First-principles data

[DFT (r2SCAN)] ThMn₂Co₃(11-21) slab [No. 191]: surface formation energy = 1.78 J m⁻²
[DFT (r2SCAN)] cubic perovskite cesium cadmium fluoride(100) slab [No. 221]: surface formation energy = 0.43 J m⁻²
[DFT (r2SCAN)] BaAg2Ge2 [I4/mmm], (103) surface: surface formation energy = 0.72 J m⁻²
[DFT (r2SCAN)] defect chalcopyrite CdAl2Te4 [I-4], (101) surface: surface formation energy = 0.45 J m⁻²